At the r2SCAN level, hexagonal AuTi$_4$C$_2$S (P$\bar{6}$m2) (remark: metallic, and in good metals electrons carry most of the heat) shows a carrier thermal conductivity at room temperature according to the Wiedemann–Franz law of 10 W/(m·K), a ratio of bulk to shear moduli (K/G) of 2.07, a longitudinal sound velocity of 6.44 km/s, a transverse wave speed c$_T$ of 3.49 km/s, an average speed of sound of 3.90 km/s, a Debye temperature θ$_D$ of 491 K and an amorphous limit of the lattice thermal conductivity of 1.3 W/(m·K).
According to r2SCAN, monoclinic GaCo$_5$ (C2/m) (remark: metallic, and in good metals electrons carry most of the heat) has a PBEsol Wiedemann-Franz electronic thermal conductivity κ$_{el}$ at room temperature of 110 W/(m·K), a ratio of bulk to shear moduli (K/G) of 2.56, a longitudinal sound velocity of 5.66 km/s, a transverse wave speed c$_T$ of 2.87 km/s, an average speed of sound of 3.22 km/s, a Debye temperature θ$_D$ of 427 K and an amorphous limit of the lattice thermal conductivity of 1.3 W/(m·K).
At the r2SCAN level, hexagonal TiNi$_2$Ge (P6$_3$/mmc) (remark: metallic, and in good metals electrons carry most of the heat) shows a carrier thermal conductivity at room temperature according to the Wiedemann–Franz law of 18 W/(m·K), a ratio of bulk to shear moduli (K/G) of 2.14, a longitudinal sound velocity of 6.29 km/s, a transverse wave speed c$_T$ of 3.38 km/s, an average speed of sound of 3.77 km/s, a Debye temperature θ$_D$ of 479 K and an amorphous limit of the lattice thermal conductivity of 1.3 W/(m·K).
At the r2SCAN level, rhombohedral Ga$_3$Dy (R$\bar{3}$m) (remark: metallic, and in good metals electrons carry most of the heat) shows a carrier thermal conductivity at room temperature according to the Wiedemann–Franz law of 23 W/(m·K), a ratio of bulk to shear moduli (K/G) of 1.57, a longitudinal sound velocity of 4.20 km/s, a transverse wave speed c$_T$ of 2.46 km/s, an average speed of sound of 2.73 km/s, a Debye temperature θ$_D$ of 305 K and an amorphous limit of the lattice thermal conductivity of 0.72 W/(m·K).
At the r2SCAN level, BaIr2In9 (P6/mmm) (remark: metallic, and in good metals electrons carry most of the heat) shows a carrier thermal conductivity at room temperature according to the Wiedemann–Franz law of 22 W/(m·K), a ratio of bulk to shear moduli (K/G) of 2.00, a longitudinal sound velocity of 3.64 km/s, a transverse wave speed c$_T$ of 1.99 km/s, an average speed of sound of 2.22 km/s, a Debye temperature θ$_D$ of 226 K and an amorphous limit of the lattice thermal conductivity of 0.50 W/(m·K).
According to r2SCAN, tetragonal InNb$_2$Hf$_2$ (I4/mmm) (remark: metallic, and in good metals electrons carry most of the heat) has a carrier thermal conductivity at room temperature according to the Wiedemann–Franz law of 22 W/(m·K), a ratio of bulk to shear moduli (K/G) of 2.46, a longitudinal sound velocity of 4.26 km/s, a transverse wave speed c$_T$ of 2.18 km/s, an average speed of sound of 2.45 km/s, a Debye temperature θ$_D$ of 267 K and an amorphous limit of the lattice thermal conductivity of 0.65 W/(m·K).
At the r2SCAN level, orthorhombic HfGeSi (Cmcm) (remark: metallic, and in good metals electrons carry most of the heat) shows a carrier thermal conductivity at room temperature according to the Wiedemann–Franz law of 37 W/(m·K), a ratio of bulk to shear moduli (K/G) of 1.47, a longitudinal sound velocity of 5.18 km/s, a transverse wave speed c$_T$ of 3.09 km/s, an average speed of sound of 3.42 km/s, a Debye temperature θ$_D$ of 396 K and an amorphous limit of the lattice thermal conductivity of 0.95 W/(m·K).
According to r2SCAN, tetragonal AlV$_2$ (I4/mmm) (remark: metallic, and in good metals electrons carry most of the heat) has a carrier thermal conductivity at room temperature according to the Wiedemann–Franz law of 26 W/(m·K), a ratio of bulk to shear moduli (K/G) of 1.40, a longitudinal sound velocity of 6.98 km/s, a transverse wave speed c$_T$ of 4.22 km/s, an average speed of sound of 4.67 km/s, a Debye temperature θ$_D$ of 575 K and an amorphous limit of the lattice thermal conductivity of 1.5 W/(m·K).
At the r2SCAN level, CsCl-type AgMg (remark: metallic, and in good metals electrons carry most of the heat) shows a carrier thermal conductivity at room temperature according to the Wiedemann–Franz law of 200 W/(m·K), a ratio of bulk to shear moduli (K/G) of 2.21, a longitudinal sound velocity of 4.32 km/s, a transverse wave speed c$_T$ of 2.29 km/s, an average speed of sound of 2.56 km/s, a Debye temperature θ$_D$ of 291 K and an amorphous limit of the lattice thermal conductivity of 0.72 W/(m·K).
At the r2SCAN level, tetragonal RhMo$_2$Ti$_3$ (P4/mmm) (remark: metallic, and in good metals electrons carry most of the heat) shows a carrier thermal conductivity at room temperature according to the Wiedemann–Franz law of 29 W/(m·K), a ratio of bulk to shear moduli (K/G) of 4.53, a longitudinal sound velocity of 5.58 km/s, a transverse wave speed c$_T$ of 2.31 km/s, an average speed of sound of 2.61 km/s, a Debye temperature θ$_D$ of 313 K and an amorphous limit of the lattice thermal conductivity of 0.92 W/(m·K).
According to r2SCAN, cubic Al$_2$Rh$_6$B (Fm$\bar{3}$m) (remark: metallic, and in good metals electrons carry most of the heat) has a PBEsol Wiedemann-Franz electronic thermal conductivity κ$_{el}$ at room temperature of 38 W/(m·K), a ratio of bulk to shear moduli (K/G) of 2.30, a longitudinal sound velocity of 6.26 km/s, a transverse wave speed c$_T$ of 3.28 km/s, an average speed of sound of 3.67 km/s, a Debye temperature θ$_D$ of 462 K and an amorphous limit of the lattice thermal conductivity of 1.3 W/(m·K).
According to r2SCAN, cubic Sn$_2$Sc$_6$N (Fm$\bar{3}$m) (remark: metallic, and in good metals electrons carry most of the heat) has a carrier thermal conductivity at room temperature according to the Wiedemann–Franz law of 11 W/(m·K), a ratio of bulk to shear moduli (K/G) of 1.98, a longitudinal sound velocity of 5.51 km/s, a transverse wave speed c$_T$ of 3.03 km/s, an average speed of sound of 3.37 km/s, a Debye temperature θ$_D$ of 369 K and an amorphous limit of the lattice thermal conductivity of 0.87 W/(m·K).